Calculated properties

Q: What does r2SCAN give for a substitutional antimony impurity at the sulfur site (Sb_{S}) in zincblende zinc sulfide (F4̄3m)?
A: The nearest-neighbour distance d_NN of Sb (neighbour: Zn), charge 0 is 2.48 Å and the distance of the Sb atom from the lattice site, charge 0 is 0.03 Å.